Calculated properties

ordered Ba0.5Sr0.5O (P-6m2), uniaxial strain ∥ [11-20]: +2%; GGA-PBEsol; εs: 19
BaP2HfO6 (R-3); GGA-PBEsol; εs: 15
Hf2CN4 (P-3m1); GGA-PBEsol; εs: 17
CdZn5S4Te2 (R3); GGA-PBEsol (remark: doubtful); εs: 10
ordered In0.25Ga0.125Al0.625N (Cm); GGA-PBEsol; εs: 10
LiAg3HfTe4 (P-43m); GGA-PBEsol; εs: 9
LiGeBiS3 (P3m1); GGA-PBEsol (remark: doubtful); εs: 95
H-type lanthanum pyrosilicate (P-1); GGA-PBEsol; εs: 15
Ca2P2O7 (dicalcium pyrophosphate) (C2/m); GGA-PBEsol; εs: 8 [experimental value: Ca2P2O7 (α, P21/c): static permittivity 7.8 (ceramic, microwave frequency)]
otavite (cadmium(II) carbonate); GGA-PBEsol; εs: 10
rosiaite (lead metaantimonate), uniaxial strain ∥ [1-100]: +1.5%; GGA-PBEsol; εs: 16
Na2Ba2UO2S4 (P-1), ε_biax = +4.5% in the (001) plane, all other strains zero; GGA-PBEsol; εs: 14
Sc2GaAlN4 (I-4), +3% uniaxial strain along [110]; GGA-PBEsol; εs: 12
B2PAs (R3m), -1.2% biaxial strain parallel to (10-10); GGA-PBEsol; εs: 10
KIrS2 (P-3m1); r2SCAN+D3(BJ); εs: 9
In2Al2B3N7 (Imm2); GGA-PBEsol; εs: 14
GaBN2 (P3m1), +2% biaxial strain parallel to (0001); GGA-PBEsol; εs: 12
Ga2AlAsN2 (C2221); GGA-PBEsol (remark: doubtful); εs: 14
beta-barium metaborate; GGA-PBEsol; εs: 8 [experimental value: static permittivity 8.1 (β, single crystal, along c, unclamped)]
Sc2O3 (R-3c); GGA-PBEsol; εs: 20 [experimental value: Sc2O3 (bixbyite, Ia-3): static permittivity 14]
C7H6N4Te (P-1); r2SCAN+D4; εs: 4
LaLuO3 (lanthanum lutetium oxide) (P3m1), uniaxial strain ∥ [11-20]: +0.75%; GGA-PBEsol; εs: 21 [experimental value: unstrained LaLuO3 (perovskite, Pnma): static permittivity 22 (single crystal)]
Rb3CoH6 (Fm-3m); GGA-PBEsol; εs: 9
K2GeF6 (P-3m1), +2.4% biaxial strain in the (0001) plane, other dimensions held; GGA-PBEsol; εs: 10